Simulation summary

Task: estimate the HSE06-D3(BJ)//r2SCAN+rVV10 result for the reaction N-H* + HfCl4 → N-HfCl3* + HCl on amorphous Si3N4 surface with 4.3 NH2 nm⁻² and 4.3 NH nm⁻² (1.16 nm² cell) (remark: r2SCAN+rVV10 missed its lab check on barriers; its edge-sharing tetrahedra may be unusually reactive; one patch of a glass that a learned potential made; the slab has a lower form).
Answer: surface reaction barrier starting from the adsorbed state 0.85 eV and E_TS relative to the separated reactants -1.50 eV

Task: estimate the r²SCAN result for an O atom (bonded to 2 In and 1 Ga; 3.24 Å from the defect) at an O vacancy holding two H (charge 0; as two H on metals; the missing O was bonded to 1 In, 1 Ga and 2 Zn; nearest metals In at 1.9 Å, Zn at 2.4 Å, Zn at 2.4 Å, Ga at 2.7 Å and Zn at 3.4 Å) in amorphous In-Ga-Zn oxide (In:Ga:Zn = 1:1:2) (remark: such values missed their lab check; a learned potential made the glass; includes a lasting rearrangement of the glass).
Answer: ¹⁷O C_Q -3.83 MHz and quadrupolar asymmetry parameter η_Q 0.86

Q: What does r2SCAN ΔSCF on r2SCAN+rVV10 geometries give for a C atom (in C2H5Zn; bonded to 3 H and C) of the adsorbed product of the step O-H* + ZnEt2 → O-ZnEt* + C2H6 on hydroxylated (-111) face of monoclinic-phase HfO2 bearing 2.3 terminal and 2.3 bridging OH groups per square nanometer (coverage 0.76 per nm²) (remark: its lab check passed, but had no case like this; the product may have lower forms)?
A: The C 1s core ionization energy (relative to the vacuum level of the surface with no adsorbate, calibrated using one experimental peak) is 289.45 eV.

Task: estimate the HSE06 result for oxygen vacancy in TiN(111)/amorphous HfO2/TiN(111) capacitor stack with 5.2 nm⁻² of additional oxygen (3.6 Å from the electrode's outer plane at interface 1, in the amorphous HfO2, at a site bonded to 4 Hf, 8.6×10¹³ per cm²) (remark: one site in one model; includes a wider rearrangement of the stack; includes a false magnetism of the electrode; far spins add noise; not checked against measurements).
Answer: formation energy at the metal gate Fermi level, chemical potential from O2 molecules 5.75 eV, scavenging energy for moving this site's O to an interstitial site inside the electrode (negative = favourable) 6.74 eV, energy change on transferring O from this site to a pre-existing N vacancy in the gate metal (negative if favorable) 1.34 eV and relocation energy of oxygen from this site to the nearest interface (negative if favorable) 0.20 eV

Task: estimate the rev-vdW-DF2 result for dissociation of adsorbed SiCH3 into adsorbed CH3 and an adsorbed Si atom on Si-terminated CoSi2(111).
Answer: stretched C-Si bond length in the TS geometry (bond breaking) 2.21 Å, abs(ν_imag) at the TS, rigid slab 266 cm⁻¹, net adsorbate charge at the transition state from Bader analysis -0.07 e and E_ZPE(TS) − E_ZPE(IS) -0.06 eV

Q: What does rev-vdW-DF2 give for a single Ga adatom on uncoated GaN(10-10) (remark: the same calculation in r2SCAN+rVV10 missed its lab check on metal adatoms)?
A: The adsorption energy relative to the free atom (negative = bound) is -2.325 eV.

Task: estimate the scalar-relativistic CCSD(T) result for an isolated neutral C–Nb atom pair (lowest electronic state found, relative to the separate atoms) (remark: not checked against measurements).
Answer: V(r = 0.125 Å) 11347.8 eV, V(r = 0.15 Å) 8192.7 eV, V(r = 0.2 Å) 4796.4 eV, V(r = 0.25 Å) 3108.4 eV, V(r = 0.3 Å) 2069.7 eV and V(r = 0.35 Å) 1413.3 eV

Task: estimate the HSE06 result for InNi2Sc2 in P4/mbm, No. 127 (r2SCAN structure).
Answer: Sharvin conductance per unit area through the (001) plane 0.482 ×10¹⁵ S/m², Sharvin conductance per unit area through the (100) plane 0.225 ×10¹⁵ S/m², Sharvin conductance per unit area through the (110) plane 0.214 ×10¹⁵ S/m², Sharvin conductance per unit area through the (101) plane 0.469 ×10¹⁵ S/m² and Sharvin conductance per unit area through the (111) plane 0.449 ×10¹⁵ S/m²

Q: What does r2SCAN+rVV10 give for perovskite-type CaTiO3 in which zirconium replaces 2 of the titanium atoms in 8 formula units (one quasi-random cell, stress-free, space group P21) (remark: not checked against measurements; functionals give different space groups)?
A: The largest O displacement magnitude u_max from ideal positions is 0.67 Å.

Task: estimate the r2SCAN+rVV10 result for a gain peak (mostly the antisymmetric deformation of CH3 bonded to N; the higher in wavenumber of 2 such) in the infrared difference spectrum (after less before, reacting groups only, field normal to the surface, 20 cm-1 line width) of the step O-H* + SiMe2(NMe2)2 → O-SiMe(NMe2)2* + CH4 on amorphous SiO2 with 4.1 OH/nm² (1.5 nm² cell) (remark: not checked against measurements; one small patch, and a learned potential made the glass; the product may have lower forms).
Answer: ΔI_IR gained per cell (equal-height single line) 6.6 km/mol

Q: What does r²SCAN give for a defect of charge +2 consisting of holes self-trapped as a peroxide in an amorphous oxide of indium, gallium and zinc in the atomic ratio 1:3:6 (on atoms within a few Å of an O site at the top of the valence band, originally bonded to Ga at 1.86 Å, Zn at 1.92 Å, In at 2.11 Å) (remark: a learned potential made the glass; not checked against measurements, and a related check on crystals missed; a single hole may be bound too weakly; one site in one model; a lower form of another sort isn't counted; the holes would rather be in the valence band)?
A: The defect correlation energy U_eff is 0.10 eV.

Task: estimate the r²SCAN result for an O atom (bonded to 2 In and 1 Ga; 3.07 Å from the defect) at an O vacancy holding one H (charge +1; as H on metal; the missing O was bonded to 2 In and 1 Ga; nearest metals In at 2.1 Å, In at 2.2 Å, Ga at 2.9 Å, Zn at 3.8 Å and Zn at 4.1 Å) in amorphous InGaZnO4 of low density (5.53 g/cm³) (remark: not checked against measurements; a learned potential made the glass; without the cell's charged background, about 0.2 eV higher per unit of positive charge; with the core hole its sign may differ).
Answer: O 1s BE shift (initial state only) vs. mean O BE of the defect-free film -0.06 eV and change in the atom's initial-state O 1s binding energy on introducing the defect -0.15 eV

Task: estimate the LDA result for barium- and tantalum-doped TiO2 anatase (1 Ba and 2 Ta in place of titanium in 8 formula units) (lowest arrangement found, stress-free, space group P2, the ideal anatase cell's axes a ≤ b) (remark: the same calculation in PBEsol on the r2SCAN+rVV10 structure missed its lab check).
Answer: a-axis high-frequency permittivity ε_∞ 5.63, ε_∞ along b 5.63 and electronic (ion-clamped) permittivity along c 5.10

Task: estimate the r²SCAN result for Fe interstitial migration in ordered Hf0.5Zr0.5O2 in Pc, No. 7 (an ordered alloy, path: the lowest for long-range travel along one line, charge +3) (remark: a change of spin could lower the barrier; a rival form or path lies close; the supercell may bias an open shell's anisotropy; not checked against measurements).
Answer: lowest principal component of the activation elastic dipole tensor, transition state minus the orientation average of the ground state (positive if the crystal expands) -18.5 eV, intermediate principal value of the saddle-point elastic dipole tensor relative to the orientation-averaged ground state (positive = expansive) -6.3 eV and max. principal value of the migration dipole tensor, transition state minus orientational average of the ground state (> 0 for expansion) 15.2 eV

Task: estimate the scalar-relativistic r2SCAN result for an isolated neutral He–Ni atom pair (lowest electronic state found).
Answer: energy of the second-lowest electron configuration found relative to the lowest at r = 1.1 Å 0.88 eV, energy of the second-lowest electron configuration found relative to the lowest at r = 1.2 Å 0.47 eV, energy of the second-lowest electron configuration found relative to the lowest at r = 1.3 Å 0.20 eV, energy of the second-lowest electron configuration found relative to the lowest at r = 1.4 Å 0.03 eV, energy of the second-lowest electron configuration found relative to the lowest at r = 1.5 Å 0.08 eV and energy of the second-lowest electron configuration found relative to the lowest at r = 1.6 Å 0.15 eV

Q: What does HSE06+D3(BJ) give for a Se vacancy with added N near the interface of amorphous HfO2 on monolayer WSe2 (1.6 Å into the monolayer WSe2 from interface 1) (remark: one site in one model; not checked against measurements)?
A: The passivation reaction energy (negative if exothermic) exchanging atoms with N2 molecules (Fermi level at mid-gap of monolayer WSe2) is -2.25 eV and the passivation reaction energy (negative if exothermic) from NH3, releasing 3/2 H2 (Fermi level at mid-gap of monolayer WSe2) is -1.13 eV.

Task: estimate the RPBE result for solute Ta at a Σ = 3 (110) twist boundary in BCC Mo (one solute atom per 0.84 nm²) (remark: the same calculation in r2SCAN missed its lab check).
Answer: ΔE_seg for the most stable segregation site, bulk Mo substitutional reference (negative = attractive) 0.06 eV

Task: estimate the HSE06-D3//r2SCAN+rVV10 result for NH2 on bare alpha-MoO3(010) (coverage 0.77 per nm², intact) (remark: not checked against measurements).
Answer: electronic adsorption energy ΔE_ads, exothermic negative -1.05 eV

Q: What does ωB97M-V//ωB97X-D3(BJ) give for gas-phase elimination of atomic oxygen from ScOF⁺ yielding ScF⁺ (remark: not checked against measurements; unsure, as CCSD(T) disagrees)?
A: The dissociation energy at 0 K is 3.76 eV.

Q: What does rev-vdW-DF2 give for an ordered monolayer of the phosphonic acid C12H27O3P (R-PO(OH)2 → RPO3H* + ½ H2, R = dodecyl) on W(110) (clean surface) (3.54 molecules per nm², 1 per cell) (remark: this kind of calculation missed its lab check; such tilts were far too large)?
A: The tail-group tilt (from surface normal) is 50 deg.

Q: What does r²SCAN give for an O atom (bonded to 3 Ga; 2.81 Å from the defect) at an O vacancy holding one H (charge +1; as H on metal; the missing O was bonded to 3 Ga; nearest metals Ga at 1.7 Å, Ga at 1.8 Å, Ga at 2.4 Å, Ga at 3.0 Å and Ga at 3.1 Å) in amorphous Ga2O3 (remark: such values missed their lab check; a learned potential made the glass; includes a lasting rearrangement of the glass)?
A: The ¹⁷O C_Q is 4.08 MHz and the quadrupolar asymmetry parameter η_Q is 0.23.

Task: estimate the rev-vdW-DF2//r2SCAN+rVV10 result for the reaction HCl(g) → Cl(surface) + 1/2 H2(g) on initially bare cubic TaN(100), after adsorbing 10.4 Cl per nm² (0.77 nm² cell) (remark: not checked against measurements; a rebuilt layer, which a real surface needn't reach; r2SCAN+rVV10's magnetism here may be an artefact; the slab may be too thin; the starting surface has a lower form).
Answer: average ΔE of reaction over the coverage range from zero to the present coverage -1.48 eV

Task: estimate the DLPNO-CCSD(T)/CBS//B3LYP-D4 plus ωB97M-V/SMD solvation result for the aqueous cleavage of the Si-N bond of Si(OH)3-NH2 (a cluster model of silicon nitride) by F⁻ (4 further explicit waters, etchant at 1 mol/L, an alternative to the lowest path found, associative path) (remark: this method missed its lab check; ωB97M-V's Si-N barriers are far below those from measured etch rates).
Answer: ΔG‡ at 25 °C (maximum rise in G from the reactants or any prior minimum) 51.6 kJ mol⁻¹

Q: What does r2SCAN+rVV10 give for the reaction Hf-N + HF → Hf-F + H-N of one molecule with one Hf-N bond in amorphous Hf2Si2O5N2 (at one 2.21 Å bond picked as typical, with the attacked Hf bonded to 5 O and 1 N, and the leaving N to 1 Si and 3 Hf at angles of 99°, 104° and 120° to the bond, before the molecule comes) (remark: a learned potential made the glass)?
A: The attacked-Hf Bader charge is 2.65 e and the Bader charge on the leaving N atom is -1.98 e.